Computed values

Sc2Al2GeO8 in C2/m
functional: HSE
remark: doubtful: it includes the strain energy of another functional's geometry
excess enthalpy over a mechanical mixture of C2/m Al4GeO8 and C2/m Sc4GeO8: 73.59 meV atom⁻¹